single H2O inserted as an intact molecule or an OH pair into a low-density (5.53 g/cm³) a-InGaZnO4 model, averaged over void-adjacent sites by DFT-HSE06 (remark: a learned potential made the glass; not checked against measurements, and a related check on crystals missed) -> relative energy of the two-OH form (intact molecule taken as zero) -0.36 eV
one added water molecule (whole or as two hydroxyls) in amorphous Ga-Zn oxide (Ga:Zn = 5:1), at a site beside a void where it rests at charge 0 as two hydroxyls, with O bonded to Ga at 1.93 Å, Ga at 2.11 Å, Ga at 2.11 Å, and O bonded to Ga at 1.93 Å, Ga at 1.97 Å by DFT-r2SCAN (remark: a learned potential made the glass; not checked against measurements, and a related check on crystals missed; one site in one model) -> relative energy of the two-OH form (intact molecule taken as zero) -0.24 eV